DFT results

Q: What does DFT-PBE give for a (110)-oriented film of NiFe (about 9 Å thick ({100} on the underlying cubic axes)) (remark: doubtful)?
A: The spin polarization around the Fermi energy is -69.91 %.

Q: What does DFT-PBE give for MnGaGe (P4/nmm) (remark: doubtful)?
A: The spin polarization around the Fermi energy is -29.32 %.

Q: What does DFT-PBEsol give for rhombohedral Y3TiO6 (R3) (remark: doubtful: the average over energy may be far from the value at the Fermi level itself, and can even change the other way)?
A: The spin polarization around the Fermi energy is 89.59 %.

Task: estimate the DFT-PBEsol result for a Cu-for-Ni substitution (CuNi) (next to 4 Co, 4 Ni and 4 Sb) in tetragonal Co3Ni3Sb2 (P4mm) (8.33% Cu) (remark: doubtful: the average over energy may be far from the value at the Fermi level itself, and can even change the other way).
Answer: spin polarization around the Fermi energy -12.94 %

Task: estimate the revTPSS result for Sr substituting for Ba in 2H-BaCoO3 (P63/mmc) (25% Sr).
Answer: spin polarization around the Fermi energy -82.42 %, net spin magnetisation per cell 4.013 μ_B and highest spin magnetic moment among all atomic sites 0.781 μ_B

Task: estimate the DFT-PBE result for the (111) facet of Cu3Au-type Pt3Mn (9.1 Å film).
Answer: spin polarization around the Fermi energy -1.25 % and highest spin magnetic moment among all atomic sites 4.016 μ_B

Q: What does DFT-r2SCAN give for the (001) facet of fcc nickel (5.3 Å film)?
A: The spin polarization around the Fermi energy is -78.92 % and the highest spin magnetic moment among all atomic sites is 0.857 μ_B.

Q: What does DFT-PBEsol give for a two-dimensional (2D) nanosheet of VSe2 (vanadium diselenide) (remark: doubtful: the average over energy may be far from the value at the Fermi level itself, and can even change the other way)?
A: The spin polarization around the Fermi energy is 0.30 %.

Q: What does rSCAN give for a Fe-for-Cu substitution (FeCu) (site 4 of 5) in hexagonal Cu4Zn (P-6m2) (12.5% Fe)?
A: The spin polarization around the Fermi energy is -22.94 %.

Task: estimate the DFT-PBE result for a (111)-oriented film of Ni3Fe (about 10 Å thick, with Pd for the outermost Ni) (remark: doubtful).
Answer: spin polarization around the Fermi energy -54.52 %

Task: estimate the DFT-PBE result for the (001) surface of MnTe2 (Fd-3m) (10.9 Å film).
Answer: spin polarization around the Fermi energy 45.56 % and highest spin magnetic moment among all atomic sites 3.305 μ_B

Task: estimate the DFT-PBE result for the (100) facet of tetragonal MnFeNi2 (I-4m2) (5.3 Å film) (remark: doubtful).
Answer: spin polarization around the Fermi energy -44.97 %